{"compound": "amorphous InGaZnO4 (cooled at 270 K/ps)", "system": "H atom (neighbours Zn at 1.71 Å (which has 3 O), In at 1.80 Å (5 O); nearest O at 2.66 and 2.69 Å) at interstitial H (charge -1; as H on metal; nearest metals Zn at 1.7 Å, In at 1.8 Å, Zn at 2.9 Å, Ga at 3.2 Å and In at 3.4 Å)", "method": "HSE06 on r2SCAN geometries", "remark": "such values missed their lab check, which had only other elements; a learned potential made the glass; usually not the lowest form at this charge; includes a lasting rearrangement of the glass", "²H quadrupole coupling C_Q (eQV_zz/h) [MHz]": 0.091, "η (EFG)": 0.01}